Calculated properties

compound	symmetry	case	functional	remark	result
nonpolar o-phase (Pbcn) HfO$_{2}$ (100) film with 6 layers of metal ions and vacuum on both sides	-	Miller indices based on a 4.9 × 5.7 × 5.2 Å unit cell, relaxed in-plane lattice constants, areas taken before relaxation, unpassivated	r2SCAN+rVV10	not checked against measurements	average bond length in cation layer 1 from the surface (averaged over both surfaces) 2.008 Å; average bond length in cation layer 2 from the surface (averaged over both surfaces) 2.087 Å; average bond length in cation layer 3 from the surface (averaged over both surfaces) 2.089 Å
bare copper(111)	-	reaction [C5H7O2]* + Hf(NMe2)4 → NMe2* + [C5H7O2]Hf(NMe2)3* (Hf(NMe2)4 = tetrakis(dimethylamido)hafnium) at a full inhibitor layer of acetylacetone (enol) (bound by Hacac → C5H7O2* + ½ H2; 2.7 per nm²), simulation cell cross-section 1.48 nm²	rev-vdW-DF2//r2SCAN+rVV10	not checked against measurements; a product has no bond to the surface, and might desorb	ΔE$_{r}$ for forming the adsorbed products from the non-interacting reactants -1.57 eV
aqueous oxidation of the Si-Si bond of Si(SiH3)(OH)2-SiH3 (a cluster model of silicon) by H2O2 with F⁻	-	3 additional explicit water molecules, 1 M preassociated etchant, stepwise oxidation	ωB97M-V/C-PCM//B3LYP-D4	this method missed its lab check	Gibbs energy of activation at 25 °C taken as the largest increase from the reactants or any preceding minimum 49.0 kJ/mol; log10 of the pseudo-first-order Eyring rate constant per bond in s⁻¹ at 25 °C and 1 mol/L preassociated etchant 4.2
rutile phase of TiO$_{2}$	-	(111)-oriented film under +1% biaxial strain, space group C2/c	LDA	not checked against measurements; its symmetry isn't settled	strain energy relative to the unstrained cell 8.3 meV per formula unit; average in-plane stress (tensile positive) 4.1 GPa
initially unpassivated, dimerized germanium (100) in the buckled p(2×2) structure, after adsorbing 7.8 bromine atoms per nm²	-	removal of one surface atom as GeBr2(g), 1.28 nm^2 surface supercell	HSE06//r2SCAN+rVV10	not checked against measurements; a rebuilt layer, which a real surface needn't reach; an upper bound	minimum removal energy over the sites sampled, any ligands coming from the surface 0.34 eV
wurtzite AlN	P63mc	As on N's site, charge +1, spin 1/2, about C3v symmetry, nucleus: N with 4 Al at 1.85 to 1.90 Å, 3.1 Å from the atom with the most spin, mean of 3 alike	PBEsol on HSE06 geometries	-	isotropic ¹⁴N hfcc 6.41 MHz; ¹⁴N dipolar HFCC A$_{dip}$ (A∥ = A$_{iso}$ + 2A_dip) 3.66 MHz; e²Qq/h (¹⁴N) 0.25 MHz; net spin within the atom's Voronoi cell 0.072 electrons
amorphous InGaZnO4 (cooled at 3 K/ps)	-	O atom (bonded to 2 Ga and 1 Zn; 3.25 Å from the defect) at an O vacancy holding one H (charge -1; as H on metal; the missing O was bonded to 1 In, 1 Ga and 2 Zn; nearest metals Ga at 1.2 Å, Ga at 1.7 Å, Ga at 2.8 Å, Zn at 3.0 Å and In at 3.3 Å)	r²SCAN	such values missed their lab check; a learned potential made the glass; it may ionize in a larger cell; metals trap two of the electrons, and in HSE06 such forms are almost never as stable as charge +1	nuclear quadrupole coupling constant C_Q of ¹⁷O 5.12 MHz; EFG asymmetry parameter η 0.48
α-cristobalite SiO$_{2}$(101) slab with single (Q3) silanols at a coverage of 4.9 nm⁻²	-	C atom (in C8H23HfN4; bonded to 3 H and N; C-N 1.47 Å; one of 2 alike) of the adsorbed product of the step O-Hf(NEtMe)3* + Me2NNH2 → O-Hf(NEtMe)2(NHNMe2)* + HNEtMe (earlier: Hf(NEtMe)4 binds at O-H and loses NEtMe as HNEtMe), coverage 0.61 × 10¹⁴ cm⁻²	HSE06 ΔSCF on r2SCAN+rVV10 geometries	its lab check passed, but had no case like this; the product may have lower forms	carbon 1s ionisation energy referred to the adsorbate-free surface's vacuum level after calibration against a single measured line 291.24 eV
the gas-phase ion-pair formation e⁻ + Zr(OEt)2 → Zr(OEt)⁺ + OEt⁻ + e⁻	-	-	r2SCAN-D4//ωB97X-D3(BJ)	not checked against measurements; a ground state's spin is unsure	thermodynamic threshold energy at 0 K 9.02 eV
Ta$_{2}$N	P$\bar{3}$1m	hydrogen interstitial (H$_{\mathrm{i}}$), energetically preferred site, H with 6 Ta and 2 N neighbors	r²SCAN	-	shortest hydrogen-tantalum distance 2.17 Å; shortest hydrogen-nitrogen distance 2.49 Å; d(H–nearest ideal Ta site) 2.16 Å
reaction 5/2 Zn(C2H5)2(g) + RuF5(g) → Ru(s) + 5/2 ZnF2(g) + 5/2 C2H4(g) + 5/2 C2H6(g)	-	-	r2SCAN+rVV10//rev-vdW-DF2	this method missed its lab check, putting depositions too far uphill	reaction energy without zero-point or thermal corrections -4.60 eV; reaction free energy ΔG(T = 200 °C, p$_{i}$ = 1 bar for each gas) -7.04 eV; reaction free energy ΔG(T = 300 °C, p$_{i}$ = 1 bar for each gas) -7.52 eV; reaction free energy ΔG(T = 400 °C, p$_{i}$ = 1 bar for each gas) -7.99 eV
gas-phase reaction e + W(CO)$_{4}$(NH$_{3}$) → NH$_{3}$⁺ + W(CO)$_{4}$ + 2e	-	-	B2GP-PLYP-D3(BJ)//ωB97X-D3(BJ)	not checked against measurements	thermodynamic threshold energy at 0 K 11.67 eV
pre-reaction complex of the gas-phase oxidative addition MoCl$_{4}$ + CH$_{3}$OH → MoH(CH$_{3}$O)Cl$_{4}$	-	spin multiplicity 3	ωB97X-D3(BJ)	-	d(O–H) for the bond broken by the reaction 0.97 Å; O-H Mayer bond order (bond broken by the reaction) 0.94; Mo–O distance (bond formed in the reaction) 2.26 Å; Mo–O Mayer BO (bond made in the reaction) 0.28; Mo–H distance (bond formed in the reaction) 2.76 Å; Mo–H Mayer BO (bond made in the reaction) 0.00
Y-doped polar orthorhombic Hf$_{0.5}$Zr$_{0.5}$O$_{2}$ (Pca2₁) with Y on 6.25% of cation sites and charge-compensating vacancies on 1.56% of O sites	-	(111) film, -1% biaxial strain, one Hf$_{15}$Zr$_{15}$Y$_{2}$O$_{63}$ SQS	r²SCAN	not checked against measurements	calculated band-gap energy (counting any defect levels) 3.9 eV
Cl-covered Si(001)-2×1	-	reaction SiH4(g) + Cl* → H* + SiH3Cl(g) (exchange with a surface group; the two bonds swap partners) at a surface Ge atom next to Si, 2.36 nm² cell	r2SCAN+rVV10	-	zero-point vibrational energy (ZPVE) correction to the adsorption energy of the reactant before it reacts 0.03 eV
wurtzite AlN co-doped with Mg (16.7% of cation sites) and Ti (16.7% of cation sites)	-	(0001) film, +3% biaxial strain, one Al$_{32}$Mg$_{8}$Ti$_{8}$N$_{48}$ SQS	r²SCAN	the same calculation in r2SCAN+rVV10 missed its lab check; functionals disagree widely	piezoelectric coupling coefficient k$_{t}$^2 31.3 %
non-crystalline Al$_{2}$O$_{3}$ with 7.2 surface OH groups per square nanometer	-	reaction Mo(CO)6 → Mo(CO)5* + CO at a full inhibitor layer of (dimethylamino)dimethyl(octyl)silane (bound by SiMe2(nOct)(NMe2) + H* → SiC10H23* + C2H7N; 2.7 per nm²), surface cell area 1.11 nm², p = 10 Pa	transition-state theory on ωB97M-V//r2SCAN+rVV10	not checked against measurements; from a constrained structure, not a true saddle; one patch of a glass that a learned potential made; the final products' energy is unknown; the slab has a lower form; with estimated vibrations	log10 of the net rate per site in s⁻¹ at 150 °C, ignoring competing reactions -69.3; log10 of the net rate per site in s⁻¹ at 250 °C, ignoring competing reactions -56.1; log10 of the net rate per site in s⁻¹ at 350 °C, ignoring competing reactions -47.1
4H-SiC	-	carbon self-interstitial complexed with an arsenic-for-silicon substitution (C$_{\mathrm{i}}$–As$_{\mathrm{Si}}$), 4H polytype, charge -1, on the Si site with 4 C at 1.89 to 1.90 Å, atom: As with 4 C at 1.74 to 1.94 Å, part of the defect	PBEsol ΔSCF on r2SCAN geometries	such values missed their lab check	ΔE$_{B}$(As 3d) relative to As_Si (q = +1) -1.80 eV
gaseous CHF2	-	name: difluoromethyl radical	binary-encounter-Bethe (BEB) theory on Hartree-Fock orbitals with an ωB97M-V threshold	not checked against measurements	rate coefficient for ionization by electron impact (Maxwell–Boltzmann distribution, k_BT_e = 2 eV) 4.2e-17 m³/s; rate coefficient for ionization by electron impact (Maxwell–Boltzmann distribution, k_BT_e = 3 eV) 3.4e-16 m³/s; rate coefficient for ionization by electron impact (Maxwell–Boltzmann distribution, k_BT_e = 5 eV) 2.5e-15 m³/s; rate coefficient for ionization by electron impact (Maxwell–Boltzmann distribution, k_BT_e = 10 eV) 1.7e-14 m³/s
a-SiCN:H with 21 at.% H (modeled as Si$_{46}$N$_{32}$C$_{26}$H$_{28}$)	-	one CO2 molecule, lowest-energy interstitial site of one cell, centre 2.44 Å from the nearest pristine host atom, shortest contact with the host C···H 2.52 Å, static configuration	r2SCAN+rVV10	the glass is a bond-switching model; for the intact gas, which may also react with the glass	highest harmonic frequency from the guest-only partial Hessian 2400 cm^-1; rigid-host harmonic frequency ω of guest mode 2 (in descending order of frequency) 1350 cm^-1; harmonic wavenumber ν̃ of the 3rd highest guest mode in a rigid glass matrix 630 cm^-1; ω$_{harm}$ of the guest (4th highest mode, fixed host) 610 cm^-1; ω$_{harm}$ of the guest (5th highest mode, fixed host) 140 cm^-1; ω$_{harm}$ of the guest (6th highest mode, fixed host) 100 cm^-1
indium-doped wurtzite GaN (8.33% of cation sites)	-	(0001) film, -2% biaxial strain, one Ga$_{44}$In$_{4}$N$_{48}$ SQS	r2SCAN+rVV10	-	V/N$_{cation}$ 22.54 Å3; axial ratio c/a 1.678; u$_{avg}$ (wurtzite internal parameter) 0.3715; (σ$_{xx}$ + σ$_{yy}$)/2 with z along the plane normal, tensile positive -9.3 GPa
a-SiBCN (8 at.% H, Si$_{28}$B$_{24}$N$_{54}$C$_{8}$H$_{10}$ supercell)	-	reaction Si-C + NH3 → Si-NH2 + H-C of one molecule with one Si-C bond, at one 1.77 Å bond picked for a low transition state and for a low product, with the attacked Si bonded to 2 N and 1 C, and the leaving C to 1 B and 2 Si at angles of 110° and 117° to the bond	transition-state theory on r2SCAN+rVV10	not checked against measurements; the glass is a bond-switching model; this glass's gap and easiest reactions may be those of defects; the attacked bond doesn't fully break; no tunnelling or back reaction	log10 of the reaction rate constant k in s⁻¹ at 400 °C, starting from the molecular precursor state beside the bond 3.7; decadic logarithm of the rate in s⁻¹, normalised per bond, with the dissolved molecules in equilibrium with 1 bar of gas at 400 °C 3.7; log10 of the reaction rate constant k in s⁻¹ at 900 °C, starting from the molecular precursor state beside the bond 7.9; decadic logarithm of the rate in s⁻¹, normalised per bond, with the dissolved molecules in equilibrium with 1 bar of gas at 900 °C 6.7
HF$_{2}$⁻-mediated Si–O bond scission in the SiO$_{2}$ model cluster Si(OH)$_{3}$-OSiH$_{3}$ in water	-	2 extra explicit H2O, [etchant] = 1 M, associative pathway	ωB97M-V/SMD//B3LYP-D4	this method missed its lab check	electronic energy change from the isolated reactants to the product complex -61.1 kJ/mol
diamond cubic Si	Fd$\bar{3}$m	nitrogen interstitial complexed with a substitutional selenium atom (N$_{\mathrm{i}}$–Se$_{\mathrm{Si}}$), charge +1, atom: Si with 3 Si at 2.34 to 2.37 Å and 1 Se at 2.45 Å, 2.4 Å from the defect	HSE06 ΔSCF on r2SCAN geometries	such values missed their lab check; one k-point can split like atoms by about 0.3 eV; the frozen core may make Si's shifts 10 to 20% too large	E$_{B}$(Si 2p) − E$_{B}$(Si 2p, perfect crystal) 1.15 eV
sixth transition state in the aqueous cleavage of the Si-N bond of Si(NH2)3-N(SiH3)2 (a cluster model of silicon nitride) by water (helped by NH4⁺)	-	3 further explicit waters, etchant at 1 mol/L, associative path; at this point: H transfer	ωB97M-V/SMD//B3LYP-D4	-	WBI of the Si–N bond to the leaving group 0.42; intrinsic atomic orbital partial charge on the central silicon atom 1.72 e; IAO-derived partial atomic charge on the N being displaced -1.09 e
gaseous Mo(O)MeCl⁺	-	doublet, cation of: chloro(methyl)oxomolybdenum	ωB97X-D3(BJ)	-	zero-point energy correction 1.072 eV; lowest vibrational frequency in the harmonic approximation 99 cm^-1; highest ν$_{harm}$ 3203 cm^-1
CHOH on Si-terminated tetragonal MoSi$_{2}$(112)	-	-	r2SCAN+rVV10//rev-vdW-DF2	the same calculation in rev-vdW-DF2 missed its lab check; the surface itself rearranges	energy of formation from CH$_{4}$(g), H$_{2}$O(g) and H$_{2}$(g) 1.46 eV
C-alloyed anatase TiO$_{2}$ with 1 C on the Ti sublattice per 8 formula units	-	stress-free, space group P1, the ideal anatase cell's axes a ≤ b, single domain at 0 K and fixed strain	LDA	the same calculation in r2SCAN+rVV10 missed its lab check; the cell is polar, so this may be a frozen ferroelectric's response	lowest eigenvalue of ε(0) 20.6; middle eigenvalue of the static dielectric tensor 35.0; maximum principal static relative permittivity 38.3
amorphous 5:1:3 indium-gallium-zinc oxide	-	O atom (bonded to 3 In and 1 Zn at 1.95 to 2.33 Å), pristine, quenched model 1	LAK on r2SCAN geometries	such values missed their lab check; a learned potential made the glass	nuclear quadrupole coupling constant C_Q of ¹⁷O -2.48 MHz
the reaction SiHN(C(CH3)(NCH3))(CH3)* → SiN(C(CH3)(NCH3))(CH3)* + H* on Rh(111)	-	-	optB88-vdW//rev-vdW-DF2	the same calculation in rev-vdW-DF2 missed its lab check; no saddle, as the path falls straight to the products	proposed-path barrier height above the adsorbed initial state 0.12 eV
wurtzite Al0.67Sc0.33N with In on 12.5% of the cation sites	-	stress-free, one quasi-random Al26Sc16In6N48 cell, uniform polarization reversal through the layered hexagonal structure	r2SCAN+rVV10	not checked against measurements	transition-state energy for polarization switching, relative to the initial polar state 110.3 meV per formula unit; energy offset of the reversed-polarization state from the starting state, without dopant migration 6.6 meV per formula unit; switched charge density along c divided by two (P$_{s}$) 108.9 μC cm⁻²
the aqueous cleavage of the Si-O bond of Si(OH)3-OSiH3 (a cluster model of SiO2) by F⁻	-	no further explicit waters, etchant at 1 mol/L, associative path	ωB97M-V/SMD//B3LYP-D4	this method missed its lab check; with so few waters the separated reactants lie too high, so the etchant seems too reactive	reactant complex (RC) electronic energy relative to infinitely separated reactants -60.3 kJ/mol; electronic energy of the first transition state (Si-F bond formation) relative to the separated reactants -60.6 kJ/mol; electronic energy of the intermediate adduct with respect to the isolated reactants -94.1 kJ/mol; ΔE(TS2, Si–O cleavage) relative to separated reactants -42.9 kJ/mol; electronic energy change from the isolated reactants to the product complex -58.9 kJ/mol